Task: estimate the r2SCAN+rVV10 with HSE06 band edges result for Pnma IrSi(010) on Cmc21 BaZnF4(010) (remark: this method failed a lab check: a barrier's change between two metals on one substrate).
Answer: electron barrier 1.22 eV and hole barrier 5.94 eV

Task: estimate the r2SCAN+rVV10 with HSE06 band edges result for AlN(10-10) (P6_3mc) with a V6Si5(010) (Ibam) overlayer (remark: this method failed a lab check: a barrier's change between two metals on one substrate).
Answer: electron barrier 2.52 eV and hole barrier 3.12 eV

Q: What does r2SCAN+rVV10 with HSE06 band edges give for the Mo(100)–1L-HfS2 interface (remark: the sheet didn't stay whole; this method failed a lab check: a barrier's change between two contacts, against spectra)?
A: The electron barrier is 0.429 eV and the hole barrier is 1.624 eV.

Q: What does r2SCAN+rVV10 with HSE06 band edges give for Ni(111) in contact with LiTaO3(10−10)?
A: The electron barrier is 1.57 eV.

Q: What does r2SCAN with HSE06 band edges give for the interface between TiN and GaAs(110) (remark: this method failed a lab check: a barrier's change between two contacts on one III–V crystal; this method failed a lab check: a barrier's change between two nitrides or other such compounds on Si or Ge)?
A: The electron barrier is 0.43 eV and the hole barrier is 0.79 eV.
In the lab, TiN on GaAs shows a Schottky barrier for electrons of 0.83 eV (n-type).

Task: estimate the r2SCAN with HSE06 band edges result for Sb on GaAs(110) (remark: this method failed a lab check: a barrier's change between two contacts on one III–V crystal; this method failed a lab check: a barrier's change between two nitrides or other such compounds on Si or Ge).
Answer: electron barrier 0.60 eV and hole barrier 0.62 eV
Experimentally, Sb on GaAs has a Schottky barrier for electrons of 0.86 eV (300 K, n-type, highest reported value) and a Schottky barrier for holes of 0.58 eV (p-type, 0.4 ML Ga interlayer).

Q: What does r2SCAN+rVV10 with HSE06 band edges give for CaCO3(21-34) (R-3c) with a NbN(100) (Fm-3m) overlayer (remark: this method failed a lab check: a barrier's change between two metals on one substrate)?
A: The electron barrier is 2.01 eV and the hole barrier is 5.12 eV.

Task: estimate the r2SCAN with HSE06 band edges result for YPd3 on O-terminated diamond(111) (remark: this method failed its lab check).
Answer: electron barrier 4.15 eV and hole barrier 1.15 eV